Computed values

Crystal, Space group, Case, Functional, Remark, Result
unmodified platinum (111), -, "ordered monolayer of the carboxylic acid C13H23F3O2 (R-COOH → RCOO* + ½ H2, R = 12,12,12-trifluorododecyl), 3.75 molecules per nm², 1 per cell", optB88-vdW on rev-vdW-DF2 geometries, not checked against measurements; noisy by about 0.05 eV, work function of the surface without the monolayer 6.00 eV
intermediate of the gas-phase silylation Cu(dmap)2 + SiH2Cl2 → Cu(SiHCl2)(dmap) + Hdmap, -, "doublet, whose only reacting bonds are the old Cu-O and the new H-O; Hdmap: 1-dimethylamino-2-propanol, dmap: 1-dimethylamino-2-propoxide", r2SCAN-D4//ωB97X-D3(BJ), not checked against measurements, 298 K enthalpy referenced to the isolated reactants 43.9 kJ/mol
low-cristobalite SiO2(101) (single-silanol coverage: 4.9 nm⁻²), -, "band of the C-C stretch of CH3 bonded to C (mixed with the torsion of OH bonded to Si; the lower in wavenumber of 2 such; one mode per cell) at the reacting site after the step O-HfCl3* + tBuOH → O-HfCl2(OtBu)* + HCl (earlier: HfCl4 binds at O-H and loses Cl as HCl), 1.6 nm² cell", DFT-PBEsol, such values missed their lab check in r2SCAN+rVV10; the product may have lower forms, ν̃_harm 773 cm^-1
cubic Y2O3, Ia-3, "germanium–aluminum defect pair (Ge_Y–Al_Y), in its lowest form at each charge", DD-r2SCAN, not checked against measurements, "lowest principal value of the force dipole tensor at defect charge q = +1, Fermi level at the top of the valence band (positive when it dilates the crystal) -30.5 eV; intermediate principal component of the defect elastic dipole in charge state +1, Fermi energy at the valence-band maximum, positive for a defect that expands the host -25.1 eV; highest principal component of the elastic dipole tensor, P_max (charge state +1, Fermi level at the valence band maximum, positive for expansion of the host) -14.7 eV"
zircon-type HfSiO4, -, "manganese at the hafnium position (Mn_Hf), charge +2, spin 5/2, about Cs symmetry", PBEsol on HSE06 geometries, -, total spin population on the Hf atoms -0.01 electrons; total spin population on the Mn atoms 2.75 electrons; total spin population on the O atoms 2.25 electrons; total spin population on the Si atoms 0.01 electrons
restructured bare (001) surface of monoclinic ZrO2 following uptake of 11.2 HF per nm², -, 1.07 nm² cell, r2SCAN+rVV10, "a rebuilt layer, which a real surface needn't reach", "avg. Bader partial charge prior to modification, surface Zr binding 2 added F 2.62 e; mean Bader charge of surface Zr bonded to 2 added F, after modification 2.75 e; mean Zr–O back-bond length before modification, for back bonds that stay intact, surface Zr bonded to 2 of the added F 2.133 Å; post-modification average Zr–O back-bond distance (unbroken bonds) at surface Zr sites with 2 added F 2.200 Å"
(2×2) phase of fcc-site O on Ir(111) at 1/4 ML coverage, -, "Mo atom (in Cl3MoO; bonded to O and 3 Cl, and to O of the surface) of reacted MoOCl4 (split into Cl3MoO (on Ir and O) and Cl (on Ir)), coverage 0.98 per nm²", PBEsol ΔSCF on r2SCAN+rVV10 geometries, "its lab check passed, but had no case like this; its calibration, in a metal, may not carry over; other products may be lower; less sure for a transition metal in a compound", "Mo 3d5/2 binding energy (referenced to the Fermi level, calibrated to one measured line) 229.77 eV"
clean (2×2)-reconstructed InN(000-1) with indium adatoms, -, "reaction N2H4(g) → N2H3* + H* (dissociative adsorption; N2H3 goes to the In adatom and H to the N rest atom) at an adatom and the nearest rest atom (bare In and bare N), 1.30 nm² cell", rev-vdW-DF2//r2SCAN+rVV10, r2SCAN+rVV10 missed its lab check on barriers, barrier height referenced to the adsorbed state 0.21 eV; apparent activation energy (TS relative to the separated reactants) -1.09 eV; reverse reaction barrier 1.17 eV
"SiOₓ glass (x = 1.5, simulated as Si44O66)", -, "reaction Si-O + NH3 → Si-NH2 + H-O of one molecule with one Si-O bond, at one 1.63 Å bond picked as typical, with the attacked Si bonded to 4 O, and the leaving O to 2 Si at an angle of 156° to the bond", r2SCAN on r2SCAN+rVV10 geometries, not checked against measurements; the glass is a bond-switching model, E(pre-reaction complex) − E(empty glass) − E(free molecule) -0.15 eV
the reaction N2H4* → NH2NH* + H* on Mo(321) precovered with 1.2 C6H6 per nm², -, 1.67 nm² cell, optB88-vdW//rev-vdW-DF2, the same calculation in rev-vdW-DF2 missed its lab check on clean surfaces' barriers; the clean surface's cell may differ in width, "coverage-induced shift of the transition-state energy from its clean-surface value, both relative to the gas phase 0.02 eV"
Si dangling-bond defect with mixed Si2O back-bonding near the Si(001)-SiO2 interface (model 3), -, "0.7 Å into the Si from interface 2, total charge +1, reaction: Si-H + H in a bond of the channel → bare Si + H2", DFT (r2SCAN), one path at one site in one model; the H2 is bound to the site; only H's modes are counted; the same calculation in HSE06 missed its lab check, "ZPE correction to the forward barrier (H) -0.138 eV; ZPE correction to the forward barrier (D) -0.098 eV; ΔE_ZPE,rev (H) -0.128 eV; zero-point shift of the backward barrier, ²H -0.090 eV; ZPE(final state) − ZPE(initial state), H isotope -0.011 eV; ZPE correction to the reaction energy (D) -0.008 eV"
"bare Si(100), with buckled dimers (p(2×2))", -, "surface Si atom (bonded to 3 Si, and to Cl and Mo of the adsorbate; 0.4 Å below the adsorbate-free surface's top heavy atom) beside reacted MoCl5 (split into Cl3Mo (on Si) and 2 × Cl (on Si)), coverage 0.85 per nm²", r2SCAN+rVV10, other products may be lower, minimum Si–Si bond length 2.31 Å; longest Si–Si bond 2.51 Å; silicon–chlorine bond distance to the adsorbate 2.25 Å; silicon–molybdenum bond distance to the adsorbate 2.51 Å